Computed values

formula  symmetry  theory  result
Zr₄CSe₅  C2/m, no. 12  r2SCAN  states at the Fermi level per eV per atom of its element (Zr 4d) 0.63; states at the Fermi level per eV per atom of its element (C 2p) 0.052; states at the Fermi level per eV per atom of its element (Se 4p) 0.16
titanium trialuminide  I4/mmm, no. 139  r2SCAN  states at the Fermi level per eV per atom of its element (Ti 3d) 0.82; states at the Fermi level per eV per atom of its element (Al 3p) 0.10
Nb2Mo4Zn3C3  C2/c  r2SCAN  states at the Fermi level per eV per atom of its element (Nb 4d) 0.73; states at the Fermi level per eV per atom of its element (Mo 4d) 0.83; states at the Fermi level per eV per atom of its element (Zn 3d) 0.018; states at the Fermi level per eV per atom of its element (C 2p) 0.087
Ti6GeC3  P21/m  r2SCAN  states at the Fermi level per eV per atom of its element (Ti 3d) 0.83; states at the Fermi level per eV per atom of its element (Ge 4s) 0.012; states at the Fermi level per eV per atom of its element (Ge 4p) 0.16; states at the Fermi level per eV per atom of its element (C 2p) 0.066